Simulation summary

bilayer of GaSe-type GaInS2 (S-In-Ga-S from the bottom) on SnS2 in AbC CbbC stacking, stacking written from the bottom layer up, anion sites capitalized, lattice mismatch fully accommodated by strain | LDA (remark: not checked against measurements) | energy relative to AbC AccA stacking: 66.82 meV per unit cell | spacing of the atomic planes bounding the van der Waals gap: 3.599 Å | electrostatic potential step Δφ across the slab (vacuum above minus below): 384.7 mV
hafnon (hafnium silicate), hydrogen–titanium defect pair (H_{i}–Ti_{Hf}), charge 0, spin 1/2, about C1 symmetry, nucleus: O with 1 H at 0.98 Å, 1 Si at 1.69 Å, 1 Ti at 2.28 Å and 1 Hf at 2.44 Å, 2.28 Å from the atom with the most spin | PBEsol on HSE06 geometries | ¹⁷O A_iso: 3.74 MHz | A_dip(¹⁷O) (A∥ = A_iso + 2A_dip): -0.63 MHz | ¹⁷O quadrupolar coupling constant CQ: -5.47 MHz | spin-up minus spin-down electron count in the atom's Voronoi cell: 0.007 electrons
bare (0001) surface of α-Al2O3, reaction AlCl3* + THF(g) → AlCl3(THF)* at a top Al atom (originally bonded to 3 O), periodic surface cell, 1.37 nm² in area | r2SCAN+rVV10 (remark: not checked against measurements; a state may be metastable) | ΔE of ligand uptake: 1.35 eV
CH3C(CH2)NC(CH2)NC(CH3)CH3* → CH3C(CH2)NC(CH2)NC(CH2)CH3* + H*, Al/Cu-terminated η2-CuAl(001), axes b < c < a | rev-vdW-DF2 (remark: not checked against measurements) | energy change of the surface reaction, each species adsorbed on its own: 0.14 eV